Simulation summary

We ran SCAN+rVV10 on Li₂CaAsP in I4mm, tetragonal (at the lattice parameters of Li₂BaAsP) and found that its calculated band gap E_g is 0.00 eV.